Computed values

When the (001) surface of Cu (Fm-3m) (3.6 Å film) is calculated with r2SCAN+rVV10, the WF is 4.82 eV. Experiment gives it a work function of 4.6 eV (single crystal, (001) face).
We ran optB88-vdW on NiSeS (P2₁/c) and found that its density of states within about 0.4 eV of the Fermi energy is 0.678 states/eV per atom.